BaMn2B2O7 (space group P1) by PBE+U => a 5.045 angstrom, lattice parameter b 5.107 angstrom, cell parameter along the c axis 8.894 angstrom
BiIn<sub>2</sub>GaO<sub>6</sub> (space group R3) by PBE => softest optical mode frequency at q = 0 (negative if unstable) 99.88 cm⁻¹
SbAlNP (space group P3m1) by PBEsol => electronic DOS in a window of about ±0.2 eV centered on the Fermi energy 0.280 states/eV per atom
PtNi<sub>2</sub>TeO<sub>6</sub> (space group R3) by PBE => VRH shear modulus G 46.88 GPa, E<sub>VRH</sub> 126.9 GPa, C<sub>11</sub> 220.8 GPa, C<sub>12</sub> 134.4 GPa, C<sub>13</sub> 115.2 GPa, C<sub>33</sub> 160.6 GPa
ZrSe2 (space group P63/mmc) by PBE+D3(BJ) => density 5.649 g/cm³, mean NN distance 2.704 angstrom, a 3.663 angstrom, cell parameter along the c axis 12.61 angstrom, shortest interatomic distance involving Zr 2.704 angstrom [experiment: ZrSe2 (hexagonal, P-3m1): density 5.48 g/cm³]
PbZn<sub>3</sub>Se<sub>2</sub>Te<sub>2</sub> (space group Cm), -2.4% biaxial strain in the (010) plane by PBE+D3 => average volume per atom 28 Å^3/atom
NbTi<sub>2</sub>VS<sub>8</sub> (space group P2/m) by r2SCAN => electronic DOS in a window of about ±0.4 eV centered on the Fermi energy 0.309 states/eV per atom, spin polarization around the Fermi energy 60.38 %, largest local spin magnetic moment μ<sub>spin</sub> 1.623 μ_B
ScInO<sub>3</sub> (space group R3c) by r2SCAN (remark: doubtful: it includes the strain energy of another functional's geometry) => enthalpy of formation -2.8 eV/atom
silicon phosphide (SiP), 2D sheet, -2% biaxial strain in its plane by r2SCAN => EA 3.8 eV
RuCo2PtSi8 (space group Pmmm) by r2SCAN => electronic DOS in a window of about ±0.4 eV centered on the Fermi energy 0.298 states/eV per atom
InAl<sub>2</sub>PAs<sub>2</sub> (space group Imm2), -2.4% biaxial strain in the (010) plane by PET-MAD-S 1.6 (machine-learned potential) => average volume per atom 23 Å^3/atom
HfVTiO<sub>6</sub> (space group P3m1), at 15 GPa by PBEsol+U => net spin moment 0.1 μB per atom